Calculated properties

According to LAK on r²SCAN geometries, a Zn atom (bonded to 5 O; 2.72 Å from the defect) at interstitial H (charge +1; as a hydroxyl; nearest metals Zn at 2.2 Å, Ga at 2.3 Å, In at 2.4 Å, In at 2.6 Å and Zn at 2.7 Å) in glassy InGaZnO₄ (remark: such values missed their lab check; a learned potential made the glass) has a quadrupole coupling C_Q of ⁶⁷Zn of -3.9 MHz.